Simulation summary

Compound; Space group; Theory; Shortest Ir–B bond length [Å]; Shortest Ir–Sn bond length [Å]; Shortest Mg–B bond length [Å]
Mg2Ir5SnB2; P4/mbm, no. 127; r2SCAN; 2.16; 2.69; 2.74